First-principles data

monoclinic zirconium(IV) oxide (P2$_1$/c), nearest-neighbor $\mathrm{F_{O}}$–$\mathrm{Ti_{Zr}}$ pair, charge 0, spin 1/2, on the O site with 3 Zr at a mean 2.09 Å, about C1 symmetry, nucleus: Zr with 7 O at 2.06 to 2.29 Å, 3.38 Å from the atom with the most spin by r2SCAN on HSE06 geometries (remark: hardly checked against measurements for such a metal; the isotropic part is numerically unsure by about 3 MHz; the isotropic part lacks core polarization; in a test radical the isotropic part was over 25% off the all-electron value) → isotropic component of the ⁹¹Zr hyperfine tensor -3.86 MHz
adsorbed MoBr$_2$ on Mo(110) with preadsorbed Br at 6.2 atoms/nm², 1.12 nm² surface supercell by rev-vdW-DF2 → shortest bond from adsorbate Mo to surface Mo 2.49 Å, minimum adsorbate–surface Br–Mo distance 2.66 Å, maximum Mo–Br bond distance in the adsorbate 2.51 Å
clean palladium (111) surface, ordered monolayer of the phosphonic acid C12H27O3P (R-PO(OH)2 → RPO3H* + ½ H2, R = dodecyl), coverage 3.81 molecules nm⁻², 1 per surface cell by rev-vdW-DF2 (remark: this kind of calculation missed its lab check; r2SCAN+rVV10's magnetism here may be an artefact; such changes were mostly too negative) → WF shift vs. uncoated substrate -1.21 eV
zincblende aluminum monophosphide (F$\bar{4}$3m), $\mathrm{La_{Al}}$ center, neutral charge state, defect density 1×10²⁰ cm⁻³ by HSE06 (partly with r2SCAN force constants) + T-matrix and Boltzmann transport (remark: the same calculation in r2SCAN missed its lab check; from a small supercell, whose images affect the defect strongly) → ⟨τ$_{ph}$-def⁻¹⟩ at 1 THz 11 ns⁻¹, ⟨τ$_{ph}$-def⁻¹⟩ at 1.5 THz 250 ns⁻¹, ⟨τ$_{ph}$-def⁻¹⟩ at 2 THz 39 ns⁻¹, ⟨τ$_{ph}$-def⁻¹⟩ at 3 THz 75 ns⁻¹, ⟨τ$_{ph}$-def⁻¹⟩ at 4 THz 96 ns⁻¹, ⟨τ$_{ph}$-def⁻¹⟩ at 6 THz 86 ns⁻¹
amorphous ternary oxide containing gallium and zinc in a mole ratio of 1 to 1, Zn atom (neighbours O at 1.88, 1.93, 2.01 and 2.25 Å; nearest metal Ga at 2.84 Å; 2.48 Å from the defect) at interstitial H (charge +1; as a hydroxyl; nearest metals Ga at 2.3 Å, Zn at 2.4 Å, Zn at 2.5 Å, Ga at 2.7 Å and Ga at 2.8 Å) by r2SCAN (remark: not checked against measurements; a learned potential made the glass; without the cell's charged background, about 0.2 eV higher per unit of positive charge; with the core hole its sign may differ) → initial-state Zn 1s core-level binding energy shift relative to the Zn average in the defect-free film 0.67 eV, defect-induced initial-state shift in the Zn 1s binding energy of the same atom 0.65 eV
V_O near the m-ZrO$_2$(001)/a-SiO$_2$ interface, 3.5 Å into the amorphous SiO2 from interface 2, at a site bonded to 2 Si, Fermi level at the VBM of monoclinic ZrO2, against O2 molecules by HSE06 (remark: one site in one model; a nearby site is lower; a lower state of another sort isn't counted; includes a wider rearrangement of the stack; not checked against measurements) → E$_f$ (q = +2) 0.77 eV
substitutional S on the Si sublattice with added H, near the interface of HfO$_2$/SiO$_2$ on Si$_{0.75}$Ge$_{0.25}$(001) with the in-plane lattice constant of Si, depth 2.5 Å in Si$_{0.75}$Ge$_{0.25}$ from interface 1, upper Si$_{0.75}$Ge$_{0.25}$(001)/SiO$_2$ interface by HSE06 (remark: one site in one model; not checked against measurements) → hydrogen binding energy (positive when bound, relative to the free atom) for a charge-conserving reaction at q = 0 2.71 eV
Mg1 Se4 Zn3 (P$\bar{4}$3m), $\mathrm{Li_{Zn}}$ center, ordered compound, μ$_i$ set to the pure elements by r2SCAN with HSE06 band edges (remark: not checked against measurements) → defect formation enthalpy with the Fermi energy at midgap -0.36 eV, favored charge state for the Fermi level at the gap center -1 e
Mn4 cluster on Rh(111), lowest-energy flat-lying configuration by PBEsol → min. d(Mn–Mn), intracluster 2.68 Å, d$_{min}$ to surface Rh 2.44 Å, net Bader charge of the cluster 1.75 e, net spin magnetisation of the cluster by Hirshfeld partitioning 0.0 μ_B, adhesion energy of the cluster to the support, without cluster relaxation energy (positive = attractive) 12.18 eV
reaction Ru(hfac)2(CO)2* → Ru(hfac)(CO)2* + hfac* on Ru(0001), hfac: hexafluoroacetylacetonate by harmonic transition-state theory on RPBE//rev-vdW-DF2 (remark: the saddle is mainly another motion than the bond's breaking; the reactant is unbound in this method, so this means little) → decadic logarithm of the forward rate coefficient in s⁻¹ at 200 °C 13.0, decadic logarithm of the forward rate coefficient in s⁻¹ at 300 °C 13.1, decadic logarithm of the forward rate coefficient in s⁻¹ at 400 °C 13.1
gaseous YCl, name: yttrium monochloride by binary-encounter-Bethe (BEB) theory on G0W0 levels//ωB97X-D3(BJ) (remark: not checked against measurements) → σ$_{max}$ (total electron-impact ionization) 9.98 Å², energy of the electron-impact ionisation cross-section maximum 51 eV
Al8 As7 Sb1 (F$\bar{4}$3m), $\mathrm{Mn_{Al}}$ center, ordered-alloy host, Wyckoff position 16e, coordinated by 3 As and 1 Sb (mean bond length 2.49 Å) by r2SCAN → unpaired electron number in the q = 0 state 4, unpaired electron number in the q = -1 state 5, m$_{loc}$(Mn), q = 0, PAW-sphere projection 4.01 μ_B, m$_{loc}$(Mn), q = -1, PAW-sphere projection 4.22 μ_B
wurtzite-type ZnO with calcium substituted on 41.7% of the cation sites, cell relaxed to zero stress, single Zn$_{28}$Ca$_{20}$O$_{48}$ SQS, lowest-energy polarization inversion path found with no imposed uniformity, 48 f.u. by r2SCAN+rVV10 (remark: not checked against measurements) → polarization switching barrier 15.9 meV per formula unit
Cl diffusing along the Rh(111)/TiN(111) CSL interface (N termination), 16:13 coincidence cell, rotation angle 13.9°, TiN strained by -0.4% and -0.4% by PBEsol (remark: the same calculation in r2SCAN missed its lab check; an idealized interface) → activation enthalpy of diffusion in the [$\bar{1}$01] direction, including any defect formation enthalpy 2.23 eV, activation enthalpy of diffusion in the [1$\bar{2}$1] direction, including any defect formation enthalpy 2.23 eV, activation energy in the easiest direction minus the bulk value -0.94 eV, activation energy of the triple product sδD_gb minus that of bulk diffusion (easiest direction) -2.28 eV
COH(ads) on Ir(100) by r2SCAN+rVV10//rev-vdW-DF2 (remark: the same calculation in rev-vdW-DF2 missed its lab check) → formation energy (gas-phase references: CH$_4$, H$_2$O, H$_2$) 0.73 eV
amorphous SiO$_2$ surface carrying 4.1 × 10¹⁴ OH/cm², band of the bend of OH bonded to Si (mixed with the motion of the slab's own bonds; the lower in wavenumber of 2 such; one mode per cell) at the reacting site before the step O-H* + SiMe3Cl → O-SiMe2Cl* + CH4, 1.5 nm² supercell by r2SCAN+rVV10 (remark: not checked against measurements; one small patch, and a learned potential made the glass; less sure, as it couples to atoms that were held) → integrated IR absorption intensity per cell, polarised along the surface normal 20 km/mol
InP (space group F-43m) doped with 6.1×10²⁰ cm⁻³ Pb occupying 3.12% of the In sublattice, neutral dopants in a periodic supercell, lattice constants fixed at the undoped r2SCAN+rVV10 values, without SOC by LAK on r2SCAN geometries (remark: not checked against measurements; its carriers are neither clearly free nor bound) → mean energy of the minority-spin Pb s level in the conduction band (above the valence band edge) 1.67 eV, bottom of the minority-spin Pb s level in the conduction band (above the valence band edge) 1.54 eV, top of the minority-spin Pb s level in the conduction band (above the valence band edge) 1.73 eV, filling of the minority-spin Pb s level in the conduction band 0.0 %, share on Pb of the minority-spin Pb s level in the conduction band 28 %
HfO2 (Pca21), La on Hf's site next to Mg on Hf's site, charge 0, spin 1/2, about C1 symmetry, nucleus: Hf with 7 O at 2.05 to 2.22 Å, 2.17 Å from the atom with the most spin by HSE06 (remark: the electron may be partly the host's own) → N↑ − N↓ in the atom's Voronoi cell -0.013 electrons, l = 0 projected spin population in the atom's PAW sphere -0.001 electrons, p-orbital spin population in the atom's PAW sphere -0.001 electrons, N$_d$↑ − N$_d$↓ in the atom's PAW sphere -0.014 electrons
bare GaSb(110) surface, neutral B atom on Ga's site, surface cell area 1.58 nm² by HSE06-D3(BJ)//r2SCAN+rVV10 (remark: r2SCAN+rVV10 missed its lab check) → ΔE$_{seg}$ from layer 6 to the surface layer, negative when the atom prefers the surface layer 0.06 eV, 6th-to-2nd-layer segregation energy, negative when segregation is favoured -0.12 eV, E$_{seg}$(6→3), negative = favourable -0.07 eV, segregation energy from the sixth to the fourth atomic layer, negative if favourable -0.02 eV
amorphous Si$_3$N$_4$ terminated with 4.3 F and 4.3 NH per nm², O atom (bonded to H and C, and to Si of the surface; donating an H bond to N) of intact adsorbed MeOH, adsorbate coverage of 0.86 per nm² by HSE06 ΔSCF on r2SCAN+rVV10 geometries (remark: not checked against measurements; one small patch, and a learned potential made the glass; the surface is metastable, as it has a lower form) → shift in oxygen 1s binding energy from that of oxygen bonded to hydrogen and carbon in methanol vapour -0.17 eV
wurtzite BeO (P63mc), W on Be's site, with the pure elements as reservoirs by HSE06 (remark: a hybrid suits this metal reservoir poorly; not checked against measurements) → defect formation enthalpy with the Fermi energy at midgap 10.35 eV, favored charge state for the Fermi level at the gap center 1 e, formation energy in the +4 charge state with the Fermi level at the valence band maximum -2.02 eV, formation energy in the +3 charge state with the Fermi level at the valence band maximum -1.00 eV, formation energy in the +2 charge state with the Fermi level at the valence band maximum 1.09 eV, formation energy in the +1 charge state with the Fermi level at the valence band maximum 5.56 eV
HfZrO4 (Pc), Y on Hf's site, polar orthorhombic phase, Hf and Zr in alternate (001) planes, charge 0, spin 1/2, about C1 symmetry, nucleus: Zr with 7 O at 2.03 to 2.29 Å, 2.29 Å from the atom with the most spin by DD-PBE0 on HSE06 geometries (remark: a lower, rearranged state exists; the defect's images may have set the spin's place; the isotropic part lacks core polarization) → anisotropic component (A∥ − A$_{iso}$)/2 of the ⁹¹Zr hyperfine tensor -0.61 MHz
Hf$_{0.5}$Zr$_{0.5}$O$_2$ + 6.25 at.% Mg (cation basis), orthorhombic Pbca, antipolar, with 3.12% of O sites empty to balance the dopant charge, epitaxially strained to the (111) plane of the polar phase at 0% biaxial strain, in its own lowest-energy orientation, single Hf$_{15}$Zr$_{15}$Mg$_2$O$_{62}$ SQS by r2SCAN+rVV10 → effective coordination number of magnesium 5.6, mean bond length at Mg sites 2.118 Å, effective coordination number of hafnium 6.7, mean bond length at Hf sites 2.127 Å, effective coordination number of zirconium 6.6, mean bond length at Zr sites 2.144 Å
hexagonal lanthanum sesquioxide, $\mathrm{Ag_{La}}$ center, each chemical potential set to the energy per atom of the pure element by HSE06 (remark: a lower state may be missing; a hybrid suits this metal reservoir poorly; not checked against measurements) → formation energy in the -4 charge state with the Fermi level at the valence band maximum 22.24 eV